DFT results

Q: What does DFT (r2SCAN) give for LaTi<sub>2</sub>TaO<sub>8</sub> (I-4m2) (remark: doubtful)?
A: The harmonic average of the effective mass of holes over crystal directions is 1.279 m_0.

Task: estimate the hybrid DFT (HSE06) result for AlSn<sub>2</sub>GeC<sub>3</sub>N (Pm).
Answer: maximum zone-centre vibrational frequency of the computational cell 744.3 1/cm and mixing enthalpy with respect to Pm AlSn<sub>3</sub>C<sub>3</sub>N and Pm AlGe<sub>3</sub>C<sub>3</sub>N 3.515 meV per atom

Task: estimate the DFT-PBEsol result for KAlTe2 (C2) (on the lattice of KAlSe2).
Answer: calculated lowest direct bandgap 1.749 eV

Task: estimate the DFT (r2SCAN) result for CdPb2Sn2Te5 (Imm2) (on the lattice of MgPb2Sn2Te5) (remark: without LO-TO splitting).
Answer: highest-frequency Γ mode without LO–TO splitting 122 1/cm

Q: What does SevenNet-0 (machine-learned potential) give for Hf<sub>3</sub>S<sub>5</sub>Te (P3m1) (remark: doubtful: it includes the strain energy of another functional's geometry)?
A: The E<sub>form</sub> is -1.44 eV atom⁻¹.

Task: estimate the DFT-PBEsol result for BaZnAgGe<sub>2</sub> (I-4m2) (remark: without LO-TO splitting).
Answer: highest-frequency Γ mode without LO–TO splitting 198 1/cm

Q: What does DFT (LDA) give for PoGa2Se4 (I4/m)?
A: The K<sub>0</sub> is 27 GPa.

Task: estimate the DFT (r2SCAN) result for VTiSiC<sub>3</sub> (P3m1) (at 6 GPa) (remark: without LO-TO splitting).
Answer: highest-frequency Γ mode without LO–TO splitting 822 1/cm

Task: estimate the DFT-PBEsol result for barium triselenide (BaSe<sub>3</sub>) (P-42<sub>1</sub>m) (remark: doubtful).
Answer: average ε<sub>∞</sub> 9.473 and static refractive index n(0) averaged over directions 3.078

Task: estimate the SevenNet-0 (machine-learned potential) result for ScAuO<sub>2</sub> (R-3m).
Answer: E<sub>form</sub> -2.27 eV atom⁻¹

Q: What does DFT (r2SCAN) give for K4SSe (R-3m)?
A: The average ε<sub>∞</sub> is 2.997, the static refractive index n(0) averaged over directions is 1.731 and the birefringence n<sub>∥</sub> − n<sub>⊥</sub> relative to the optic axis is -0.001.

Q: What does MN12-SX give for Mn<sub>3</sub>Ru (Pm-3m) (remark: doubtful)?
A: The mean Fermi velocity ⟨v<sub>F</sub>⟩ is 7.460 10⁵ m/s.